{"compound": "Fe5Zn4", "space_group": "I4/mmm", "method": "r²SCAN", "remark": "elastically unstable", "density [g/cm³]": 7.97}
{"compound": "ordered In0.75Al0.25Te", "space_group": "Pmn2_1", "method": "r2SCAN+rVV10", "density [g/cm³]": 5.60}
{"compound": "MgZr2Co2", "space_group": "P4/mbm", "method": "r²SCAN", "density [g/cm³]": 6.28}
{"compound": "SrAgAuSn2", "space_group": "I-4m2", "method": "r²SCAN", "density [g/cm³]": 8.20}